Calculated properties

At the r²SCAN level, the 17 O atoms (those within 4 Å of the defect) at an O vacancy (charge 0; the missing O was bonded to 3 Ga; nearest metals Ga at 1.5 Å, Ga at 1.7 Å, Ga at 2.4 Å, Ga at 3.1 Å and Ga at 3.4 Å) in amorphous Ga-Zn oxide (Ga:Zn = 5:1) (remark: not checked against measurements; a learned potential made the glass) shows a mean initial-state O 1s core-level shift (CLS) in binding energy vs. the same atoms without the defect of -0.04 eV.
According to HSE06 on r²SCAN+rVV10 geometries, wurtzite GaN co-doped with Sr (4.17% of cation sites) and Hf (4.17% of cation sites) (fully relaxed, one Ga44Sr2Hf2N48 SQS, uniform switching through the layered hexagonal (P6_3/mmc) structure) (remark: not checked against measurements) has a ΔE_sw (switching barrier) of 431.5 meV per formula unit.
At the RPBE//rev-vdW-DF2 level, the reaction RhF6* → RhF5* + F* on Si-terminated MnP-type RhSi(011) (axes b < a < c) precovered with 3.8 N(CH3)2 per nm² (slab area 1.58 × 10⁻¹⁴ cm² per cell) (remark: the layer rearranges into a higher form than its reference, and a lower one may exist; any barrier to entering the layer is left out) shows an E_a,app (from the gas-phase reactant) of -5.18 eV.
According to r²SCAN + T-matrix and Boltzmann transport, a B_O center in ZnInGaO4 (indium gallium zinc oxide) (R3m) (ordered supercell, O site with 3 Ga + 1 Zn neighbours, charge state +3, B relaxed off-site (interstitial–vacancy-like), free-carrier scattering excluded, 1×10²⁰ defects cm⁻³, direction-averaged) (remark: this method missed its lab check on dopants that give free carriers; the defect's scattering is probably a little low; the real, disordered material conducts heat much less well; its structure depends on the supercell's size) has a lattice thermal conductivity κ_L at 300 K for a boundary mean free path of 20 nm of 3.85 W/(m·K), a lattice thermal conductivity κ_L at 300 K for a boundary mean free path of 100 nm of 5.73 W/(m·K) and a lattice thermal conductivity κ_L at 300 K for a boundary mean free path of 1000 nm of 9.03 W/(m·K).